Simulation summary

formula; case; functional; remark; defect charge stable across the Si bandgap [e]
SiO2 layer on Si(110); Si dangling bond (backed by three Si, a centre of the Pb family) near the interface, Si side of interface 2, d = 0.8 Å; r2SCAN; "one site in one model; shallow levels aren't counted"; 0.00
N dangling bond (backed by two Si) with Se in place of the N near the interface of Si4O5N2 on Si(001); 4.5 angstroms inside the Si4O5N2 (amorphous) from interface 2; r2SCAN; "one site in one model; shallow levels aren't counted"; 0.00